r2SCAN predicts that AuGa4 [Ccce, orthorhombic] has a volume of 18.4 A^3/atom.